Computed values

| crystal | symmetry | system | experiment | method | result |
|---|---|---|---|---|---|
| Ti₄V | I4/m, tetragonal | - | - | HSE06 hybrid DFT | average DOS within approximately ±0.2 eV of the Fermi level 1.013 states/eV per atom |
| hexagonal WC | P-6m2 | +6.75% shear strain between [0001] and [11-20] | - | DFT-LDA | average DOS within approximately ±0.2 eV of the Fermi level 0.166 states/eV per atom; mean Fermi speed 5.249 10⁵ m/s |
| gamma'-MoC | P63/mmc | on the lattice of MoN | - | r2SCAN meta-GGA | average DOS within approximately ±0.2 eV of the Fermi level 0.314 states/eV per atom |
| TaNb3Se2 | P4mm | -3% biaxial strain in the (001) plane | - | vdW-DF3-opt2 | average DOS within approximately ±0.2 eV of the Fermi level 0.776 states/eV per atom; strain-induced change in total energy 34.91 meV per atom; mean biaxial stress (tension positive) -9.250 GPa |
| rock-salt TiN | Fm-3m | +0.5% biaxial strain in the (001) plane | unstrained TiN (Fm-3m): plasma energy = 7 eV | DFT (PBEsol) | average DOS within approximately ±0.2 eV of the Fermi level 0.404 states/eV per atom; mean Fermi speed 7.275 10⁵ m/s; orientationally averaged unscreened plasma frequency 7.856 eV; basal-plane Drude plasma energy ħω_p 7.829 eV; c-axis unscreened plasma energy 7.911 eV; direction-averaged resistivity scaling figure of merit (ρ0λ) 5.994 10⁻¹⁶ Ω m² |
| LaCeIr₂Ga₆ | Amm2, orthorhombic | - | - | PBEsol+SOC | average DOS within approximately ±0.2 eV of the Fermi level 1.248 states/eV per atom |
| LaNiAl4Ge2 | R-3m | -1% biaxial strain in the (0001) plane | - | HISS+SOC | average DOS within approximately ±0.2 eV of the Fermi level 0.154 states/eV per atom; strain-induced change in total energy 2.775 meV per atom; mean biaxial stress (tension positive) -2.301 GPa |
| C40 vanadium disilicide | - | ε_biax = -1% in the (112̄0) plane | - | WC | average DOS within approximately ±0.2 eV of the Fermi level 0.565 states/eV per atom |
| YPb | Cmcm, orthorhombic | - | - | DFT-LDA | average DOS within approximately ±0.2 eV of the Fermi level 0.616 states/eV per atom; mean Fermi speed 4.488 10⁵ m/s |
| Rh₂CuAl | P4/mmm, tetragonal | - | - | DFT (PBEsol) | average DOS within approximately ±0.2 eV of the Fermi level 0.996 states/eV per atom; mean Fermi speed 2.753 10⁵ m/s; Hill-averaged shear modulus GH 88.68 GPa; Hill Young's modulus EH 234.2 GPa; single-crystal elastic constant C11 370.2 GPa; single-crystal elastic constant C12 102.0 GPa |
| LaSc₂InN₄ | P4/mmm, tetragonal | - | - | LDA (VWN) | average DOS within approximately ±0.2 eV of the Fermi level 0.169 states/eV per atom |
| NbW₄Mo | C2/m, monoclinic | uniaxial strain ε = +3% along [010] | - | DFT-LDA | average DOS within approximately ±0.2 eV of the Fermi level 0.410 states/eV per atom |
| Ni₂AuAg₃ | P4/mmm, tetragonal | - | - | HSE06 hybrid DFT | average DOS within approximately ±0.2 eV of the Fermi level 0.250 states/eV per atom; spin polarisation near the Fermi level -5.58 %; maximum local spin moment 1.040 Bohr magnetons |
| K₆Hg₃O | C2/m, monoclinic | - | - | DFT-LDA | average DOS within approximately ±0.2 eV of the Fermi level 0.530 states/eV per atom |
| RuTi3CN | Amm2 | on the lattice of HfTi3CN | - | SOGGA | average DOS within approximately ±0.2 eV of the Fermi level 0.733 states/eV per atom |
| AgCu2AsSe4 | I-42m | - | - | DFT (PBEsol) | average DOS within approximately ±0.2 eV of the Fermi level 0.204 states/eV per atom |
| AIS (AgInS₂) | R3m, rhombohedral | - | - | PBEsol+D3(BJ)+SOC | average DOS within approximately ±0.2 eV of the Fermi level 0.171 states/eV per atom; mean Fermi speed 2.605 10⁵ m/s |
| WOF₃ | Cmcm, orthorhombic | ε_biax = +1.6% in the (100) plane | - | MGGAC | average DOS within approximately ±0.2 eV of the Fermi level 0.705 states/eV per atom |
| CaAg₅ | P6/mmm, hexagonal | - | - | MS-B86bl | average DOS within approximately ±0.2 eV of the Fermi level 0.373 states/eV per atom |
| NiCu₃Ag₂ | P3̄m1, trigonal | - | - | vdW-DF-cx | average DOS within approximately ±0.2 eV of the Fermi level 0.465 states/eV per atom |
| TaIr₂Cu | I4/mmm, tetragonal | - | - | DFT (PBEsol) | average DOS within approximately ±0.2 eV of the Fermi level 0.545 states/eV per atom; mean Fermi speed 5.314 10⁵ m/s; Hill-averaged shear modulus GH 116.8 GPa; Hill Young's modulus EH 309.2 GPa; single-crystal elastic constant C11 391.9 GPa; single-crystal elastic constant C12 209.1 GPa |
| Mo2SSe2Te | P3m1 | on the lattice of Sn2SSe2Te | - | rev-vdW-DF2 | average DOS within approximately ±0.2 eV of the Fermi level 0.688 states/eV per atom; spin polarisation near the Fermi level 38.76 %; maximum local spin moment 1.917 Bohr magnetons |
| RuSi | P21/c | - | - | HSE12s | average DOS within approximately ±0.2 eV of the Fermi level 0.210 states/eV per atom |
| Ni₃AgN | Pm3̄m, cubic | - | - | r2SCAN meta-GGA | average DOS within approximately ±0.2 eV of the Fermi level 0.705 states/eV per atom; spin polarisation near the Fermi level -51.22 %; maximum local spin moment 0.364 Bohr magnetons |
| NbWSSe3 | P3m1 | - | - | rVV10 | average DOS within approximately ±0.2 eV of the Fermi level 0.565 states/eV per atom |
| Ba₂SrNa | F4̄3m, cubic | in the unit cell of Ba₂SrCa | - | r2SCAN meta-GGA | average DOS within approximately ±0.2 eV of the Fermi level 1.444 states/eV per atom; orientationally averaged unscreened plasma frequency 2.689 eV; direction-averaged resistivity scaling figure of merit (ρ0λ) 20.09 10⁻¹⁶ Ω m² |
| MgLaScIn | F4̄3m, cubic | - | - | AM05 | average DOS within approximately ±0.2 eV of the Fermi level 0.798 states/eV per atom; mean Fermi speed 2.586 10⁵ m/s |
| InCu | Cmcm | - | - | HSE06 hybrid DFT | average DOS within approximately ±0.2 eV of the Fermi level 0.288 states/eV per atom; mean Fermi speed 12.27 10⁵ m/s |
| MnRhPtAl | F4̄3m, cubic | in the unit cell of MnCoPtAl | - | HSE06 hybrid DFT | average DOS within approximately ±0.2 eV of the Fermi level 0.209 states/eV per atom; spin polarisation near the Fermi level 59.84 %; maximum local spin moment 4.184 Bohr magnetons |
| ordered Ta₀.₅Nb₀.₅WC | Pm, monoclinic | - | - | OFR2 | average DOS within approximately ±0.2 eV of the Fermi level 0.396 states/eV per atom |
| IrB2 | Pmmn | - | - | r2SCAN meta-GGA | average DOS within approximately ±0.2 eV of the Fermi level 0.261 states/eV per atom |
| Mo₃Ni₂ | C2/m, monoclinic | - | - | OFR2 | average DOS within approximately ±0.2 eV of the Fermi level 0.527 states/eV per atom |